HSE06-D3(BJ)//r²SCAN+rVV10 gives the reaction O-H* + PH2(tBu) → O-PH2* + isobutane (PH2(tBu) = (tert-butyl)phosphine) on amorphous Al2O3 with 7.2 OH per nm² (1.11 nm² cell) (remark: r2SCAN+rVV10 missed its lab check on barriers; one patch of a glass that a learned potential made; other bonds change too; the slab has a lower form) an ETS − EIS, with the adsorbed state as initial state (IS) of 2.97 eV and a transition-state energy referenced to the reactants at infinite separation of 1.90 eV.